| Crystal | Symmetry | Case | Functional | Result |
|---|---|---|---|---|
| Zn$_{5}$SSe$_{2}$Te$_{2}$ | R3m | -1.2% strain applied along the [11-20] axis | PBE | average strain perpendicular to the loading direction 0.332 % |
| MnS2 | Pnnm | +0.75% uniaxial strain along [100] | PBE | net magnetic moment μ 0.00 μB/atom |